First-principles data

[r2SCAN] CaMg12 (I4/mmm, tetragonal): C11 = 78.7 GPa, C12 = 12.1 GPa, C13 = 20.4 GPa, C33 = 66.3 GPa, C44 = 23.7 GPa, C66 = 20.3 GPa
[r2SCAN] IrRh2Ta3 (P4/mmm, tetragonal): C11 = 430 GPa, C12 = 163 GPa, C13 = 198 GPa, C33 = 445 GPa, C44 = 120 GPa, C66 = 40.0 GPa
[r2SCAN] hexagonal MnNiGa (P63/mmc): C11 = 269 GPa, C12 = 119 GPa, C13 = 63.6 GPa, C33 = 231 GPa, C44 = 50.2 GPa
[r2SCAN+rVV10] AlCdSbTe (R3m, rhombohedral): C11 = 81.9 GPa, C12 = 33.2 GPa, C13 = 30.2 GPa, C33 = 94.3 GPa, C44 = 19.0 GPa, C14 = -6.8 GPa
[r2SCAN] Rb2KPuO5 (Immm): C11 = 115 GPa, C12 = 21.9 GPa, C13 = 25.7 GPa, C22 = 57.9 GPa, C23 = 26.4 GPa, C33 = 96.7 GPa
[r2SCAN+U] GdCrO3 (Pnma): C11 = 308 GPa, C12 = 126 GPa, C13 = 167 GPa, C22 = 358 GPa, C23 = 126 GPa, C33 = 320 GPa
[r2SCAN] Ba13Sr3 (Amm2, orthorhombic): C44 = 5.9 GPa, C55 = 5.3 GPa, C66 = 5.9 GPa
[r2SCAN+rVV10] PoY (Fm-3m, cubic): C11 = 150 GPa, C12 = 14.4 GPa, C44 = 2.4 GPa
[r2SCAN] GaNi4Sc5 (P4/mmm, tetragonal): C11 = 167 GPa, C12 = 76.3 GPa, C13 = 86.1 GPa, C33 = 153 GPa, C44 = 54.7 GPa, C66 = 55.3 GPa
[r2SCAN] Au3Ca4Rh (R-3m, rhombohedral): C11 = 94.5 GPa, C12 = 42.9 GPa, C13 = 40.5 GPa, C33 = 93.8 GPa, C44 = 23.3 GPa, C14 = -2.9 GPa
[r2SCAN] Ge2MoPt2Si (Pmc21, orthorhombic): C44 = 59.9 GPa, C55 = 103 GPa, C66 = 107 GPa
[r2SCAN] ZrTi5N6 (C2/m): C46 = 27.7 GPa
[r2SCAN] Ta3Ti (Fm-3m, cubic): C11 = 212 GPa, C12 = 146 GPa, C44 = 53.9 GPa
[r2SCAN] CoIrMn2 (I-4m2, tetragonal): C11 = 228 GPa, C12 = 99.7 GPa, C13 = 135 GPa, C33 = 227 GPa, C44 = 141 GPa, C66 = 132 GPa
[r2SCAN] Ga4Pt3 (C2/m, monoclinic): C11 = 121 GPa, C12 = 82.1 GPa, C13 = 66.9 GPa, C22 = 116 GPa, C23 = 70.4 GPa, C33 = 149 GPa
[r2SCAN+rVV10] C14H9LaN2O10 (P-1): C24 = -14.6 GPa, C25 = -16.2 GPa, C26 = 13.0 GPa, C34 = 1.6 GPa, C35 = -33.1 GPa, C36 = 1.3 GPa